First-principles data

Crystal & Symmetry & System & Method & Result \\
\hline
Mg2HgZnO4 & P4/mmm & +0.5% biaxial strain in the (100) plane & PBEsol & average DOS within approximately ±0.2 eV of the Fermi level 0.101 states/eV per atom; ΔE vs. the undeformed cell 0.111 meV atom⁻¹; avg. in-plane stress (+ = tension) 0.546 GPa \\
Pt2NbSeTe5 & P3m1 & - & r2SCAN & average DOS within approximately ±0.2 eV of the Fermi level 0.512 states/eV per atom \\